Task: estimate the GGA-PBEsol result for an ordered alloy with Ag on 1 of 16 Mo sites in Mo [Im-3m] (neutral Mo15Ag cell of symmetry Pm-3m, in tension along [100], other stresses relaxed).
Answer: true tensile stress (at 1% tensile strain) 3.06 GPa, true tensile stress (at 2.5% tensile strain) 7.30 GPa, true tensile stress (at 5% tensile strain) 13.5 GPa, true tensile stress (at 7.5% tensile strain) 18.3 GPa, true tensile stress (at 10% tensile strain) 21.3 GPa and true tensile stress (at 11.2% tensile strain) 21.9 GPa